First-principles data

Formula & Symmetry & measured & Method & Calculated band gap [eV] \\
\hline
3R-NbSe$_{2}$ & R3m, no. 160 & NbSe2 (trigonal prismatic polymorph): band gap 0 eV (a metal, no gap) & r2SCAN+rVV10 & 0.00 \\
nitratine (NaNO$_{3}$) & R$\bar{3}$c, no. 167 & - & GW (G0W0@r2SCAN) & 7.72 \\
orthorhombic MnFeB & Ima2, no. 46 & - & r2SCAN & 0.00 \\
FeCN3H6S2 & C2/m & - & HSE06 & 2.81 \\